DFT results

1. beta-CSi, Si-site Zn, 3C polytype, charge 0, spin 1, about C3v symmetry, nucleus: Si with 4 C at 1.87 to 1.90 Å, 1.87 Å from the atom with the most spin, mean of 6 alike: hybrid DFT (HSE06) (remark: the isotropic part lacks core polarization) ²⁹Si isotropic hyperfine coupling constant 9.72 MHz, silicon-29 dipolar hyperfine coupling constant (A∥ − A<sub>iso</sub>)/2 -0.76 MHz
2. alpha-quartz SiO2 (space group P3221), Zr on Si's site next to interstitial Cu, charge +2, spin 1/2, about C1 symmetry, nucleus: Si with 4 O at 1.59 to 1.66 Å, 2.82 Å from the atom with the most spin: r²SCAN on HSE06 geometries (remark: the isotropic part lacks core polarization) ²⁹Si isotropic hyperfine coupling constant 4.15 MHz, silicon-29 dipolar hyperfine coupling constant (A∥ − A<sub>iso</sub>)/2 -0.50 MHz